DFT results

Within DFT (r2SCAN), tetragonal LaMg2Ni2 (I4/mmm) is found to have a CIE 1976 lightness of 82, a colour parameter a* of 3, a CIELAB b* of -4 and a C* of 5.